DFT results

The B–Ga complex (B_Al–Ga_Al) in wurtzite aluminum nitride (P63mc) (charge +1, spin 1/2, about C1 symmetry, nucleus: Al with 4 N at 1.86 to 1.88 Å, 1.88 Å from the atom with the most spin, the higher in isotropic coupling's size of 2 such) was studied in HSE06 (remark: the sign means little, as η is near 1), where its ²⁷Al C_Q equals -3.45 MHz and its EFG asymmetry parameter η equals 0.93.
Within HSE06, Ca on Al's site next to Zr on Al's site in alpha-Al2O3 (R-3c) (charge +1, spin 1/2, about C1 symmetry, nucleus: Al with 6 O at 1.80 to 2.01 Å, 1.97 Å from the atom with the most spin) is found to have a ²⁷Al C_Q of 4.77 MHz, an EFG asymmetry parameter η of 0.37, a spin density integrated over the atom's Voronoi cell of -0.007 electrons, an integrated s spin density inside the atomic PAW sphere of -0.002 electrons, a l = 1 component of the spin population in the atom's PAW sphere of -0.003 electrons and an integrated d spin density inside the atomic PAW sphere of -0.002 electrons.